DFT results

Q: What does r2SCAN+rVV10 give for CBi (#12)?
A: The mass density is 6.52 g/cm^3, the formation energy with respect to competing phases is 966 meV per atom, the E_coh is 4.16 eV/atom and the total density of states (TDOS) at E_F is 0.01 per eV per atom.